Simulation summary

At the PBEsol level, InGa2Al3N6 (Pm) shows a min. optical phonon freq. at Γ (imag. as negative) of 100.4 1/cm.
At the PET-OMAD-S (machine-learned potential) level, Cs2I6Sn (Fm-3m) (uniaxial strain ε = +1% along [001]) shows a min. optical phonon freq. at Γ (imag. as negative) of 12.32 1/cm.